Computed values

Crystal	Symmetry	Case	Functional	Remark	Result	experiment
rhombohedral Sc3ZrN (0001)	R-3m	-	r2SCAN	-	electron work function 3.68 eV	-
rhombohedral RbLaSe2	R-3m	-	HSE06	-	calculated minimum vertical gap between the valence and conduction bands 3.38 eV; calculated fundamental gap including spin–orbit effects 2.85 eV	-
cubic KBiTe2 (210)	Fd-3m	-	r2SCAN	-	surface energy 0.25 J m⁻²	-
Li2CaTiO4	Pnma	-	r2SCAN	-	mean atomic volume 11.7 A^3/atom	-
tetragonal RbNa2Tl2In2I7	I4/mmm	-	r2SCAN	-	bulk modulus 14 GPa	-
orthorhombic Li5MnN2	Pmmm	-	r2SCAN	-	largest atom-resolved magnetic moment 3.18 μB; μ_0M_s 0.00 T; absolute DOS spin polarization at EF 0.00 %; magnetic energy difference ΔE = E_other − EFM (lowest-energy other order) -180 meV per magnetic atom	-
Sc8V7O28(NO4)	I-42m	-	HSE06	-	calculated band gap 4.05 eV	-
TlZn2RhSe4	P3m1	-	HSE06	-	mean atomic volume 23.1 A^3/atom	-
BN	P63mc	start: r²SCAN	GW (G0W0 from r²SCAN)	-	calculated band gap 7.76 eV	BN (hexagonal, P63/mmc): band gap 6.0 eV (direct)
Tl8Al4Si2Te3Se11	P1	-	r²SCAN+rVV10	-	ρ 6.01 g/cm³; ΔE vs. competing phases 53 meV per atom; atomization energy per atom 3.50 eV/atom	-
LiCd2Zn2AlS6	P1	gap: HSE06, wavelength: 589, thickness: 500	r²SCAN with independent particles and HSE06's gap	-	polarization anisotropy of the absorption onset 0.19 eV; absorption coefficient at 589 nm 0.00 per μm; photovoltaic efficiency limit for an absorber thickness of 500 nm 1.8 %; high-frequency dielectric constant ε∞ in the independent-particle approximation 4.84; Abbe number Vd 18.8	-
ZnWO4	P-43m	(211) surface	r2SCAN	-	surface energy 0.67 J m⁻²	-
monoclinic Cu2HgIn2S5	Cm	-	r²SCANh	-	calculated band gap 0.62 eV	-
rhombohedral europium(II) metaborate (01-15)	R-3	-	r2SCAN	-	ionization potential (IP) 1.88 eV	-
trigonal ThCu2P2	P-3m1	-	r2SCAN	-	rigidity modulus 44 GPa; Young modulus 117 GPa	-
monoclinic SrSiN2	P21/c	-	r²SCAN+rVV10	-	formation energy per atom -1.46 eV/atom	-
rhombohedral Ir2Si3S3 (10-11)	R-3	-	r²SCAN+rVV10	may be polar	surface energy 1.46 J m⁻²	-
trigonal GaCrSe3	P31c	-	r²SCAN+rVV10	-	interlayer slip barrier per unit area 0.49 meV/Å²	-
orthorhombic Ni5Al6	Immm	-	r2SCAN	-	ρ 5.50 g/cm³; ΔE vs. competing phases 24 meV per atom; atomization energy per atom 4.71 eV/atom; total DOS at the Fermi energy 0.41 per eV per atom	-
TaW3B4	Pm	(210) surface	r2SCAN	on the TaWB2 side of (210), N next to Ta, H to B and Ta	r²SCAN barrier height ΔE‡ for dissociating adsorbed NH3 1.28 eV; ETS for NH3 dissociation in r2SCAN -0.19 eV; r2SCAN dissociative adsorption energy of NH3 (adjacent fragments) -1.13 eV	-
luzonite-type In0.25Ga0.75As	-	-	the study of doping limits (r²SCAN+rVV10, against HSE06's band edges)	-	n-type doping limit below the CBM -0.58 eV; Fermi-level limit for hole doping, measured upward from the top of the valence band -0.70 eV; minimum of the electron and hole doping limits -0.70 eV	-
orthorhombic CeCoSi	Pnma	-	r2SCAN	-	rigidity modulus 69 GPa; Young modulus 167 GPa	-
triclinic PtAl7F24	P-1	-	r²SCAN0	-	formation energy per atom -3.65 eV/atom	-
rhombohedral CsScSe2	R-3m	-	r²SCAN+rVV10	-	mean atomic volume 28.7 A^3/atom	-